We ran G0W0 from r²SCAN on Ag2CdGeS4 (Pna21) and found that its complexity factor of the electrons by G0W0 is 0.9, its electron mass by G0W0, in the lightest direction is 0.17 mₑ, its electron mass by G0W0, in the heaviest direction is 0.19 mₑ, its assured complexity factor of the electrons by G0W0 is 0.9 and its assured density-of-states mass of the electrons by G0W0 is 0.17 mₑ.
We ran G0W0 from r²SCAN on Na2TiGeO5 (P4/nmm) and found that its complexity factor of the electrons by G0W0 is 1.6, its electron mass by G0W0, in the lightest direction is 2.43 mₑ, its electron mass by G0W0, in the heaviest direction is 8.44 mₑ, its assured complexity factor of the electrons by G0W0 is 1.6 and its assured density-of-states mass of the electrons by G0W0 is 3.71 mₑ.
We ran G0W0 from r²SCAN on orthorhombic TiCaO$_{3}$ and found that its complexity factor of the electrons by G0W0 is 1.7, its electron mass by G0W0, in the lightest direction is 0.77 mₑ, its electron mass by G0W0, in the heaviest direction is 1.05 mₑ, its assured complexity factor of the electrons by G0W0 is 1.7 and its assured density-of-states mass of the electrons by G0W0 is 1.29 mₑ.
We ran G0W0 from r²SCAN on orthorhombic Ag$_{3}$AsSe$_{4}$ (Pmn2$_{1}$) and found that its complexity factor of the electrons by G0W0 is 0.9, its electron mass by G0W0, in the lightest direction is 0.16 mₑ, its electron mass by G0W0, in the heaviest direction is 0.18 mₑ, its assured complexity factor of the electrons by G0W0 is 0.9 and its assured density-of-states mass of the electrons by G0W0 is 0.16 mₑ.
We ran G0W0 from r²SCAN on B1 PbS and found that its complexity factor of the electrons by G0W0 is 3.4, its electron mass by G0W0, in the lightest direction is 0.11 mₑ, its electron mass by G0W0, in the heaviest direction is 0.11 mₑ, its assured complexity factor of the electrons by G0W0 is 3.4 and its assured density-of-states mass of the electrons by G0W0 is 0.26 mₑ.
When tetragonal TiLaTlO$_{4}$ (P4/nmm) is calculated with G0W0 from r²SCAN, the complexity factor of the electrons by G0W0 is 10.6, the electron mass by G0W0, in the lightest direction is 0.38 mₑ, the assured complexity factor of the electrons by G0W0 is 8.3 and the assured density-of-states mass of the electrons by G0W0 is 2.72 mₑ.
We ran G0W0 from r²SCAN on tetragonal ZnAg$_{2}$SiTe$_{4}$ (I-4) and found that its complexity factor of the electrons by G0W0 is 0.9, its electron mass by G0W0, in the lightest direction is 0.13 mₑ, its electron mass by G0W0, in the heaviest direction is 0.13 mₑ, its assured complexity factor of the electrons by G0W0 is 0.9 and its assured density-of-states mass of the electrons by G0W0 is 0.12 mₑ.
We ran G0W0 from r²SCAN on tetragonal InAg$_{2}$BSe$_{4}$ (I-4) and found that its complexity factor of the electrons by G0W0 is 0.9, its electron mass by G0W0, in the lightest direction is 0.14 mₑ, its electron mass by G0W0, in the heaviest direction is 0.14 mₑ, its assured complexity factor of the electrons by G0W0 is 0.9 and its assured density-of-states mass of the electrons by G0W0 is 0.13 mₑ.